Within r2SCAN+rVV10, half-Heusler ZrRuTe is found to have an effective hole mass mh* along the direction of largest mass of 0.75 m_e, a splitting between the top two valence bands at the VBM of 0.00 eV, a smallest splitting between the lowest and next conduction bands near the conduction band minimum of 0.47 eV, a minimum energy spacing between the highest and second-highest valence bands near the band edge of 0.00 eV and an electron Fermi surface complexity factor of 2.6. WOSCl6 (space group C2) was studied in r2SCAN+rVV10, where its computed bandgap equals 0.7 eV. Within at 0 K, r2SCAN, Rb3(SeO4)F (space group P-43m, No. 215) is found to have a max. clamped EO coefficient rij of 2.37 pm/V, a clamped (n³r/ε)_max with ε along the field of 1.42 pm/V and a highest clamped EO figure of merit n³r of 7.9 pm/V. Cs6PdAu4H18 (space group P4/nmm, No. 129) was studied in r2SCAN+rVV10, where its V/N equals 18 A^3/atom. IrAsTe (space group P213, No. 198) was studied in r2SCAN, where its V/N equals 20 A^3/atom. CaIrB (space group P-6m2, No. 187) was studied in r2SCAN, for the best-conducting or the mean polarisation, where its lowest plasmon energy ħω_p (highest-conductivity or averaged polarization) equals 1.72 eV. NbFeP (space group Pnma) was studied in PBEsol, where its formation energy per atom equals -1.0 eV atom⁻¹. Tl3Cu2Te6 (space group I4/mmm) was studied in r2SCAN+rVV10, where its V/N equals 30 A^3/atom. LuPtZn (space group Pnma, No. 62) was studied in PBEsol, where its V/N equals 18 A^3/atom. Within r2SCAN, GaGeS (space group R-3m, No. 166) is found to have a calculated density of 4.22 g/cm^3 and a cohesive energy of 3.69 eV atom⁻¹. ordered HgTe0.75Se0.25 (space group P-43m, No. 215) (temperature: 300, doping: 20) was studied in a relaxation time of 10 fs in r2SCAN with spin-orbit coupling, where its peak thermoelectric power factor (PF) for holes at 300 K with a constant relaxation time of 10 fs equals 4.1 μW/(cm K²). La3P2I (space group P-3m1) was studied in r2SCAN+rVV10, where its degree of current spin polarization (negative when minority-spin dominated) equals 0.0 %.